Calculated properties

PBEsol predicts that orthorhombic Ti2ZnGe3 (No. 38) has a computed band gap of 0.00 eV.